DFT results

| formula | space group | method | calculated E_gap [eV] |
|---|---|---|---|
| PbSi5C6 | P31m | HSE | 3.03 |
| LuBiO4 | P2/c | GGA-PBEsol | 0.49 |
| TiPt₂S₂Se₄ | P3m1 | LDA | 0.00 |
| MgZn3Zr4Rh4 | I4mm | LDA | 0.00 |